DFT results

an O vacancy with 2 N in place of 2 O beside it near the interface of amorphous SiO2 on amorphous InGaZnO4, 1.6 Å into the amorphous SiO2 from interface 1 | HSE06 (remark: one site in one model; a metastable level; a lower electronic state wasn't relaxed; includes a wider rearrangement of the stack; an unsure charge correction; this method missed its lab check) | transition level above valence band of amorphous InGaZnO4 (+5/+4): 0.24 eV